DFT results

RPBE//r2SCAN+rVV10 gives the reaction Si3H8(g) → Si2H5* + SiH3* (dissociative adsorption) at neighbouring atoms of two dimers in one row (bare Si and bare Si) on otherwise H-covered Si(001)-2×1 (2.36 nm² cell) (remark: not checked against measurements) an adsorption energy before reaction (negative if bound) of 0.33 eV and a reaction energy (from the separated reactants to the product) of -1.96 eV.